wurtzite-type AlN with strontium substituted on 4.17% and tin on 4.17% of the cation sites, stress-free, one quasi-random Al44Sr2Sn2N48 cell, single domain; hybrid DFT (HSE06) (remark: not checked against measurements); piezoelectric coefficient e33: 1.55 C m⁻²; piezoelectric coefficient e31: -0.56 C m⁻²; piezoelectric coefficient e15: -0.37 C m⁻²; piezoelectric stress constant e31,f of a clamped thin film: -1.06 C m⁻²
solute sulfur at the asymmetric Σ75 (3 -4 0)/(2 -11 10) interface between two body-centred cubic molybdenum grains misoriented by 52.2°, lowest arrangement found, 2.69 solute atoms per nm²; DFT (r2SCAN); smallest distance between an sulfur atom and any molybdenum atom: 2.31 Å; average Bader partial charge on solute sulfur atoms: -1.23 e; mean Voronoi volume of the sulfur solutes: 13.5 Å3
Ge (space group P63/mmc), Tl_Ge at the (0001) I3 (T2) stacking fault, charge -1, relative to its site in the bulk; HSE06 on r²SCAN geometries (VASP) (remark: not checked against measurements); E_seg (hexagonal stacking, 1.2 Å from the fault midplane): -0.005 eV; site energy at 2.1 Å from the fault center (cubic stacking): 0.036 eV
MoO2Cl2/r-SnO2(110) (clean), coverage 0.78 per nm², intact; ωB97M-V//r²SCAN+rVV10 (remark: not checked against measurements; partly dissociated, with a bond stretched by over 18%; depends on the slab's thickness; at best metastable, as a reacted form is lower in r2SCAN+rVV10; a bond of the surface opens); binding energy to the surface (negative if bound): -2.03 eV